Ti8SiC3 (R-3m) (+2.4% biaxial strain in the (10-10) plane) was studied in PET-OMat-S (machine-learned potential), where its volume equals 15.3 Å3/atom. Within r2SCAN+D3(BJ), TiSn₂VSe₃S₅ (Pm, no. 6) is found to have a volume of 22.0 Å3/atom. Within DFT (r2SCAN), NbSiC2 (P3m1) is found to have a volume of 12.3 Å3/atom. Within OFR2, MgAg₂SiOSe₃ (Cm, no. 8) is found to have a volume of 21.0 Å3/atom.